Computed values

Zn₆S₃Se₂Te (space group Cm) by HSE06 hybrid DFT => a-axis lattice constant 14.76 angstrom, unit cell dimension b 3.988 angstrom, cell length c 9.499 angstrom
Ga₇CuBa₂ (space group Cmm2), Cd_Ga (site 2 of 5), substituted fraction x = 1/21 by r2SCAN meta-GGA => a-axis lattice constant 6.337 angstrom, unit cell dimension b 6.360 angstrom, cell length c 10.94 angstrom, mean dopant-site bond length (CN = 5) 2.802 angstrom, ΔV/V (per-atom volumes) 1.014 %
Ba₂F₂BrI (space group P4mm) by r2SCAN meta-GGA => a-axis lattice constant 4.572 angstrom, cell length c 7.968 angstrom
NbVO₄ (space group C2/c), Ni_V, substituted fraction x = 1/4 by r2SCAN meta-GGA => a-axis lattice constant 6.480 angstrom, unit cell dimension b 10.21 angstrom, cell length c 4.845 angstrom, mean dopant-site bond length (CN = 6) 2.045 angstrom, ΔV/V (per-atom volumes) -0.731 %
Sn₂CdPb₃Te₆ (space group Pm) by DFT (PBEsol) => a-axis lattice constant 6.340 angstrom, unit cell dimension b 6.337 angstrom, cell length c 9.971 angstrom
TiW (space group Pmmn) by r2SCAN meta-GGA => a-axis lattice constant 4.503 angstrom, unit cell dimension b 6.360 angstrom, cell length c 9.035 angstrom
Ga₃Fe₅ (space group Cmmm), Ru_Fe (site 1 of 3), x_Ru = 5% by r2SCAN meta-GGA => a-axis lattice constant 7.594 angstrom, unit cell dimension b 7.715 angstrom, cell length c 3.499 angstrom, mean dopant-site bond length (CN = 12) 2.636 angstrom, ΔV/V (per-atom volumes) 1.056 %
RhIr₄Nb₅ (space group P4/mmm) by r2SCAN meta-GGA => a-axis lattice constant 2.861 angstrom, cell length c 19.30 angstrom, ρ 14.05 g/cm^3, average nearest-neighbor distance ⟨d_NN⟩ 2.793 angstrom, minimum nearest-neighbour distance 2.787 angstrom
ScRbSe₂O₆ (space group P6₃mc), S_O (4-fold site), substituted fraction x = 1/24 by HSE06 hybrid DFT => a-axis lattice constant 5.659 angstrom, cell length c 13.07 angstrom, average distance from the dopant site to its nearest neighbor 2.141 angstrom, ΔV/V (per-atom volumes) 4.229 %
2H-molybdenum diselenide, Ca_Mo, x_Ca = 5.56% by r²SCAN+D3(BJ) => a-axis lattice constant 3.343 angstrom, cell length c 12.91 angstrom, mean dopant-site bond length (CN = 6) 2.732 angstrom, ΔV/V (per-atom volumes) 1.752 %
RhSbS3, Sn substituting for Rh in a sheet, 1 in 8 by r2SCAN meta-GGA => a-axis lattice constant 3.669 angstrom, unit cell dimension b 6.430 angstrom, separation of the outermost nuclei along the surface normal 6.394 angstrom, mean dopant-site bond length (CN = 6) 2.711 angstrom, per-atom area change ΔA/A_0 1.713 %
CsMg2Cd2As3 (space group Pmmm) by r2SCAN meta-GGA => a-axis lattice constant 4.475 angstrom, unit cell dimension b 4.509 angstrom, cell length c 10.91 angstrom